Simulation summary

[HSE06] RbCsZn2AsP (space group C2/m): mean P–neighbor distance (3 nearest neighbors) = 2.382 Å, mean As–neighbor distance (3 nearest neighbors) = 2.464 Å
[r2SCAN] BaHfSbP (space group Cm, monoclinic): mean P–neighbor distance (3 nearest neighbors) = 2.695 Å, mean Sb–neighbor distance (3 nearest neighbors) = 2.962 Å